DFT results

r²SCAN gives tetragonal SrAg2GeSi (space group I4mm, #107) a formation energy of -0.34 eV/atom.
r²SCAN gives the tetragonal SrMgAsF (101) surface (space group P4/nmm, #129) (outermost layer As, subsurface MgF) a filled surface states above valence top of 0.36 eV and a tensile surface stress averaged over directions of 0.4 N/m.
r2SCAN with HSE06 band edges gives Zn_Sn in rutile SnO2 (space group P42/mnm, #136) (in the growth that favours it most) a formation energy with Fermi level at valence band top (charge +1) of 3.72 eV, a formation energy with Fermi level at valence band top (charge -1) of 5.13 eV and a formation energy with Fermi level at valence band top (charge -2) of 6.77 eV.
r²SCAN gives a dilute Ir dopant in monoclinic Ni3PdSi4 (space group P21/m, #11) (remark: it replaces Pd) a heat of solution at saturation of -0.18 eV and a change of volume of -1.0 Å³ per solute atom.
r2SCAN+rVV10 with HSE06 band edges predicts that N_S in ottemannite Sn2S3 (site 4c at 0.02 0.25 0.39) has a transition level above valence band (0/-1) of 0.39 eV and a transition level below conduction band (0/-1) of 0.85 eV.
r²SCAN predicts that the rhabdophane-type NdPO4 (10-10) surface (outermost layer 2 O, subsurface NdP, from the bulk band edges) (remark: 4f levels left out) has an electron affinity of 1.80 eV.
r²SCAN predicts that the cubic Ga7AlP8 (110) surface (space group F-43m, #216) (outermost layer Ga4P4, subsurface Ga3AlP4, from the bulk band edges) has an electron affinity of 3.74 eV.
HSE06 predicts that the Nb_W-N_S associate in tungstenite (WS2) (space group P63/mmc, #194) has a net spin moment (charge 0) of 0 μB, a net spin moment (charge -1) of 1 μB and a net spin moment (charge -2) of 0 μB.
r²SCAN gives a statistically disordered mixed crystal of Ag0.033Be0.967Se (space group F-43m, #216) (remark: Its Ag was calculated without spin, though such an ion may have a moment. In our three tests the state with spin was the lower, so these values may be a wrong state's) a mean nearest neighbour distances (Be–Se) of 2.24 Å and a mean nearest neighbour distances (Ag–Se) of 2.52 Å.
r2SCAN with HSE06 band edges gives S on Si's site in Ca2SiS4 (space group Pnma) a transition level above valence band (-1/-2) of 2.43 eV, a transition level below conduction band (-1/-2) of 1.83 eV, a transition level above valence band (-2/-4) of 3.40 eV and a transition level below conduction band (-2/-4) of 0.86 eV.
r2SCAN+rVV10 with HSE06 band edges predicts that interstitial B in alpha-GeTe (space group R3m) (remark: further charges may be stable) has an emission width at 300 K (electron capture at charge 0) of 0.16 eV.
r²SCAN predicts that the (001) surface of CaFe2P2 (space group I4/mmm) (ending in half a plane of Ca over P) has a moment within spheres of topmost atoms (Fe) of 2.35 μB.
r2SCAN with HSE06 band edges gives V_Ga in hexagonal Ca6GaN5 (space group P63/mcm, #193) (in the growth that favours it most) a formation energy with Fermi level in mid gap of 1.65 eV.
r2SCAN+rVV10 with HSE06 band edges gives N_Te in monoclinic MgBe2Te3 (space group Cc, #9) (site 4a at 0.36 0.4 0.1, in the growth that favours it most) a formation energy with Fermi level in mid gap of 1.70 eV.
r2SCAN with HSE06 band edges predicts that V_Ga in orthorhombic CuGaSeS (space group I212121, #24) (in the growth that favours it most) (remark: further charges may be stable) has a formation energy with Fermi level at valence band top (charge 0) of 2.85 eV, a formation energy with Fermi level at valence band top (charge -2) of 3.42 eV and a formation energy with Fermi level at valence band top (charge -3) of 4.29 eV.
r²SCAN predicts that the (101) surface of CoIr4 (space group I4/m) (ending in half a plane of Co over Ir) has a tensile surface stress averaged over directions of 1.9 N/m.
r²SCAN gives a statistically disordered mixed crystal of Hf0.9Zr0.1O2 (space group P21/c, #14) a volume of 11.6 Å³/atom.
r2SCAN with HSE06 band edges predicts that O_i in monoclinic GaVO4 (space group C2/m, #12) has an emission width at 300 K (electron capture at charge +1) of 0.77 eV.
r2SCAN+rVV10 gives the triclinic Ti3Te5 (310) surface (space group P-1, #2) (outermost layer Ti3Te5, subsurface Ti3Te5) a tensile surface stress averaged over directions of -0.1 N/m.
r²SCAN predicts that a dilute Cr dopant in trigonal W2C (space group P-31m, #162) (remark: it replaces W) has a heat of solution at saturation of -0.05 eV, a change of volume of -2.0 Å³ per solute atom and a solute moment of 2.0 μB.
r2SCAN+rVV10 predicts that orthorhombic LiI·H2O (space group Pmma, #51) has a volume of 15.1 Å³/atom.
r²SCAN predicts that the cobalt–iron anti-site defect pair in tetragonal FeCo3Al4 (space group P4/mmm, #123) (charge: 0) has an energy to exchange two nearby atoms of 0.24 eV.
HSE06 gives C on O's site next to F on O's site in β-Ga2O3 (space group C2/m) (remark: C_O–F_O(+5) may not be converged) a metastable transition level above valence band (+5/+4) of 1.97 eV and a metastable transition level below conduction band (+5/+4) of 2.21 eV.
r²SCAN gives a small electron polaron in monoclinic CaGe2O5 (remark: no self-trapped carrier was found) a trapping energy of 0.00 eV.
r2SCAN with HSE06 band edges predicts that Si_Sb in monoclinic Sr2YSbO6 (space group P21/c, #14) (remark: further charges may be stable) has a transition level above valence band (0/-1) of 1.65 eV and a transition level below conduction band (0/-1) of 4.12 eV.
r2SCAN with HSE06 band edges predicts that Ge_Zn in wurtzite-stannite Cu2ZnGeS4 (space group Pmn21, #31) (remark: further charges may be stable) has an emission width at 300 K (electron capture at charge +1) of 0.31 eV.
r2SCAN+U gives the monoclinic Zn2Ni3O8 (110) surface (space group C2/m, #12) (outermost layer O, subsurface O and Zn, from the bulk band edges) an ionization potential of 7.28 eV.
r²SCAN predicts that the hexagonal HfRhGa (11-20) surface (space group P-62m, #189) (outermost layer 2 Ga, subsurface 3 Rh and, on the other side, outermost layer Ga, subsurface 2 Hf) has a mean surface energy of 2.05 J/m² and a mean tensile surface stress averaged over directions of 1.7 N/m.
r²SCAN predicts that the (100) surface of MgSO4 (space group Pnma) (ending in half a plane of Mg over 3 O, from the bulk band edges) has an ionization potential of 7.44 eV.
r²SCAN gives the B2 ScIr (100) surface (outermost layer half a layer of Ir, subsurface Sc) a work function of 3.65 eV.
HSE06 predicts that Co on B's site in h-BN (space group P63/mmc) has an emission width at 300 K (electron capture at charge +1) of 0.53 eV.
r2SCAN+rVV10 predicts that the (201) surface of VMoO5 (space group P4/n) (ending in O over O (out of VO2), VO (out of VO2) and O, from the bulk band edges) has an ionization potential of 6.37 eV.